Relaxed structures from a DFT study of the aqueous oxidation of the Si-Si bond of SiHF2-SiH3 (a cluster model of silicon) by H2O2; 3 further explicit waters, multistep oxidation

They can include metastable forms and fragments. Learned potentials proposed many of the starting structures.

The products' complex (2 F, 12 H, 5 O and 2 Si atoms, singlet), relaxed in B3LYP-D4 in a continuum of water:
21
pbc="F F F"
F 1.399 -1.801 -1.974
Si -0.125 -1.242 -1.788
F -0.795 -2.737 -2.172
Si -1.272 -1.963 1.063
O 0.746 0.486 -1.507
O -0.651 -1.184 -0.239
O -0.325 1.642 1.764
O -1.057 2.268 -0.786
O 2.063 0.467 0.855
H -0.828 -0.546 -2.873
H -0.265 -1.96 2.151
H -1.625 -3.365 0.731
H -2.487 -1.245 1.514
H 1.329 0.491 -0.7
H 0.07 1.213 -1.331
H -0.147 2.347 2.405
H 0.552 1.25 1.561
H -0.855 3.192 -1
H -0.862 2.17 0.181
H 2.9 0.947 0.961
H 2.237 -0.429 1.185
